Within harmonic transition-state theory on rev-vdW-DF2, the reaction Al(hfac)Cl2* → Al(hfac)Cl* + Cl* on Al-terminated θ-CuAl2(001) (hfac: hexafluoroacetylacetonate) (remark: this method missed its lab check on barriers) is found to have a log10 k_f(200 °C) in s⁻¹ of 8.8, a log10 k_f(300 °C) in s⁻¹ of 9.5, a log10 k_f(400 °C) in s⁻¹ of 10.0, a log10 of the reverse rate constant in s⁻¹ at 300 °C, per site at unit coverages of 7.4 and a reactive sticking coefficient at 300 °C (log10) of 0.0.
Within r2SCAN+rVV10, a surface Al atom (bonded to F and 2 O, and to F of the adsorbate; 1.0 Å below the adsorbate-free surface's top heavy atom) beside intact adsorbed SiF4 on amorphous Al2O3 with 7.2 F per nm² (coverage 0.90 per nm²) (remark: one small patch, and a learned potential made the glass; the surface is metastable, as it has a lower form; at best metastable, as a reacted form is lower; a bond of the surface opens) is found to have a r(Al-F) of 1.63 Å, a shortest Al–O bond length of 1.74 Å, an Al-O bond length (max) of 1.79 Å and a substrate–adsorbate bond distance d(Al–F) of 1.76 Å.
polar orthorhombic ZrO2 with Ti substituting for 6.25% of the cations ((111)-oriented film at -3% epitaxial strain, biaxial, one Zr30Ti2O64 special quasirandom structure, uniform switching in which polar layers become spacers and vice versa) was studied in DFT (r2SCAN) (remark: the same calculation in r2SCAN+rVV10 missed its lab check; real films switch at far lower fields), where its intrinsic coercive field for forward switching, from the steepest slope of the energy path equals 9.7 MV/cm and its backward intrinsic coercive field (maximum-slope estimate from the switching path) equals 9.8 MV/cm.
Within RPBE on rescaled r2SCAN geometries, a free-standing 0.68 nm thick (110) film of MoSi2 in I4/mmm (3 atomic layers, with 5.6 N atoms/nm² adsorbed in an ordered layer on the top face, 300 K, current along [1-1-1]) (remark: not checked against measurements) is found to have a G_ball/W of 3.91 G₀/nm, a ballistic conductance per unit area of 0.443 ×10¹⁵ S/m², a ballistic conductance per area normalized to the bulk value of 3.05, a conductivity normalised by its bulk value at the same constant τ of 1.90 and a ballistic conductance ratio G/G_clean (same crystallographic direction) of 0.731.
A Zn atom (bonded to 4 O; 3.97 Å from the defect) at an O vacancy holding two H (charge +2; as one H on metal and a hydroxyl; the missing O was bonded to 4 Zn; nearest metals Zn at 2.1 Å, Zn at 2.2 Å, Zn at 2.3 Å, Zn at 2.8 Å and Zn at 3.7 Å) in amorphous Ga-Zn mixed oxide with a molar Ga-to-Zn ratio of 1:5 was studied in DFT (r2SCAN) (remark: such values missed their lab check; a learned potential made the glass), where its ⁶⁷Zn NQCC (C_Q) equals 18.8 MHz and its EFG asymmetry parameter η equals 0.48.
(2,4-dimethylpentadienyl)(ethylcyclopentadienyl)ruthenium adsorbed on hydroxylated anatase TiO2(001), with 4.7 terminal OH per nm² (intact molecule, surface coverage 0.78 nm^-2) was studied in r2SCAN+rVV10 (remark: the real surface's reconstruction is left out), where its substrate deformation energy E_def,sub equals 0.10 eV, its adsorbate strain energy (distortion/interaction analysis) equals 0.06 eV, its interaction energy of the deformed adsorbate and surface equals -1.29 eV and its non-local dispersion part of the adsorption energy equals -0.58 eV.
a wurtzite-structured GaN(0001) thin film with titanium-terminated TiB2(0001) top and bottom electrodes shorted together (8 cation layers thick, AlB2-type TiB2 strained to match the film, abrupt interfaces, single domain) was studied in LDA on r2SCAN+rVV10 geometries (remark: the same calculation in HSE06 missed its lab check; the electrode is strained by up to 5.2%; carriers spilled into the film in r2SCAN+rVV10, so barriers and fields reflect a pinned band edge, not the interface; in GaN, electron barriers came out too high and hole barriers too low), where its electron barrier Φ_e at the interface with negative bound polarization charge equals -0.11 eV, its electron injection barrier at the electrode to which the polarization points equals 0.73 eV, its φ_Bp at the interface where P points from the electrode into the film equals 2.06 eV and its p-type SBH (polarization into the interface) equals 1.23 eV.
the gas-phase reaction Mo(Me-amd)3 + NH3 → Mo(NH2)(Me-amd)2 + HMe-amd (Me-amd: N,N'-dimethylacetamidinato) was studied in transition-state theory on ωB97M(2)//PBE0-D3(BJ) (remark: not checked against measurements; the saddle lies below the separated products; a ground state's spin is unsure; the reactants first form a complex; the barrier from the reactants' complex may be much higher), where its base-10 logarithm of the per-molecule reaction rate in s⁻¹ at 200 °C and p(co-reactant) = 100 Pa equals -2.9, its base-10 logarithm of the per-molecule reaction rate in s⁻¹ at 300 °C and p(co-reactant) = 100 Pa equals -0.8 and its base-10 logarithm of the per-molecule reaction rate in s⁻¹ at 400 °C and p(co-reactant) = 100 Pa equals 0.8.
Within PBE0-D3(BJ), the gas-phase reaction Rh(thd)(cod) + NH3 → Rh(NH2)(cod) + Hthd (cod: 1,5-cyclooctadiene, thd: 2,2,6,6-tetramethyl-3,5-heptanedionato) (remark: not checked against measurements) is found to have an enthalpy of reaction at 298 K of 168.5 kJ/mol and an entropy change of the reaction at 298 K and 1 bar of 61 J/(mol K).
Within LAK on r2SCAN geometries, an H atom (neighbours Zn at 1.64 Å (which has 3 O), In at 2.08 Å (6 O); nearest O at 2.41 and 2.65 Å) at an O vacancy holding one H (charge -1; as H on metal; the missing O was bonded to 2 In, 1 Ga and 1 Zn; nearest metals In at 1.6 Å, In at 2.0 Å, Zn at 2.2 Å, Ga at 3.3 Å and Ga at 3.4 Å) in amorphous InGaZnO4 (remark: such values missed their lab check, which had only other elements; a learned potential made the glass; metals trap two of the electrons, and in HSE06 such forms are almost never as stable as charge +1) is found to have a ²H NMR quadrupolar coupling parameter C_Q of 0.074 MHz and an EFG asymmetry parameter η of 0.07.
gas-phase bond cleavage in AlHF2⁻ yielding AlF2 + H⁻ was studied in ωB97M-V//ωB97X-D3(BJ) (remark: not checked against measurements), where its dissociation energy at 0 K equals 3.34 eV.
The initial uptake of SiH4 with no inhibitor on bare Si(100), with buckled dimers (p(2×2)) versus methylated amorphous SiO2 (a model of SiOCH), with 2.8 Si-CH3 and 1.4 OH per nm² (precursor at 10 Pa) was studied in transition-state theory on optB88-vdW//r2SCAN+rVV10 (no better than guessing on published processes) (remark: r2SCAN+rVV10 missed its lab check on sticking probabilities; first steps on ideal surfaces, not a film's selectivity; one patch of a glass that a learned potential made; the slab may have a lower form; this approach missed its lab check on selectivity), where its log10 R_uptake(bare Si) − log10 R_uptake(SiOCH) at 400 °C equals 9.5 and its log10 R_uptake(bare Si) − log10 R_uptake(SiOCH) at 500 °C equals 8.1.
Within rev-vdW-DF2//r2SCAN+rVV10, the etch reaction LaF3(s) + 2 PMe3(g) → LaF3(PMe3)2(g) of crystalline LaF3 in P-3c1 (remark: only r2SCAN+rVV10 has a lab check's verdict) is found to have an overall reaction energy, normalized per atom removed of 2.48 eV.
Within LAK on r2SCAN geometries, SiGe (F-43m) with Al on 6.25% of the Ge sites (1.5×10²¹ cm⁻³) (ordered alloy, periodic array of neutral dopants, at the undoped r2SCAN lattice, no spin-orbit coupling) (remark: the same calculation in HSE06 missed its lab check) is found to have a computed ΔE_g on doping (host-like band edges) of -0.075 eV.
Within ωB97M-V//ωB97X-D3(BJ), the gas-phase proton-transfer reaction WOF4 + N2H4 → WO(NH2NH)F3 + HF (remark: this method missed its lab check on activation energies; the saddle lies below the separated products) is found to have an activation enthalpy ΔH‡ at 298 K for the singlet pathway from isolated reactants of 3.6 kJ/mol.
Within PBEsol on r2SCAN+rVV10 geometries, the 180° domain wall on (11-20) in wurtzite Al0.833Sc0.167N (the armchair inversion boundary, one random arrangement of 240 sites) (remark: not checked against measurements) is found to have a domain wall energy per unit area of 246 mJ/m² and an average domain wall migration barrier per unit area for a one-step advance of a flat wall of 224 mJ/m².
Within r2SCAN+rVV10//rev-vdW-DF2, the reaction 1/3 Ru(s) + RuH2(PF3)4(g) → 2/3 Ru2P(s) + 10/3 PF3(g) + 2 HF(g) (remark: this method missed its lab check, putting depositions too far uphill) is found to have a reaction energy (electronic) of 3.14 eV, a Gibbs free energy change at 200 °C for gaseous reactants and products each at 1 bar of -0.15 eV, a Gibbs free energy change at 300 °C for gaseous reactants and products each at 1 bar of -0.80 eV and a Gibbs free energy change at 400 °C for gaseous reactants and products each at 1 bar of -1.44 eV.
Au on Si's site in beta-Si3N4 in P63/m (charge +1, spin 1, about C1 symmetry) was studied in hybrid DFT (HSE06), where its total gold spin population equals 0.33 electrons, its total nitrogen spin population equals 1.63 electrons and its total silicon spin population equals 0.04 electrons.
Within LAK on r2SCAN geometries, an O atom (bonded to 3 In at 2.02 to 2.14 Å) in amorphous In-Ga mixed oxide with a molar In-to-Ga ratio of 2:1 (sample 1, generated by quenching, no defect introduced) (remark: such values missed their lab check; a learned potential made the glass) is found to have a C_Q(¹⁷O) of 3.08 MHz.
Within PBE0-D3(BJ)//ωB97X-D3(BJ), the gas-phase dissociative ionization e⁻ + GeMeBr → GeMe⁺ + Br + 2 e⁻ (remark: not checked against measurements) is found to have a thermochemical reaction threshold ΔE(0 K) of 10.62 eV.
gaseous CuF(OH) (name: fluoro(hydroxo)copper) was studied in PBE0-D3(BJ)//ωB97X-D3(BJ) (remark: not checked against measurements), where its vertical ionization potential equals 11.22 eV.
Within r2SCAN + SOC + Boltzmann transport with a constant mean free path, Y4RuCd in F-43m, no. 216 (DFT-r2SCAN optimised crystal structure) (remark: the same calculation in r2SCAN missed its lab check) is found to have a Hall carrier concentration n_H at 295 K (from the magnitude of the mean R_H) of 3.44 ×10²² cm⁻³ and a Hall mobility per nm of mean free path at 295 K of 0.281 cm² V⁻¹ s⁻¹.
Within RPBE-D3//r2SCAN+rVV10, butanal adsorbed on Si(100)-(2×1), with one OH and one H on each dimer, and every OH on the same side of the row (intact molecule, surface coverage 0.85 nm^-2) (remark: not checked against measurements; at best metastable, as a reacted form is lower in r2SCAN+rVV10) is found to have an adsorption energy (negative if bound) of -0.57 eV.
Within DFT-PBEsol, wurtzite AlN with 25% Mg and 25% Hf on the cation sublattice (zero pressure, one Al24Mg12Hf12N48 SQS) (remark: the same calculation in r2SCAN+rVV10 missed its lab check) is found to have an ordinary component of the high-frequency dielectric tensor, E ⊥ c of 5.46 and an ε∞ (E ∥ c) of 5.86.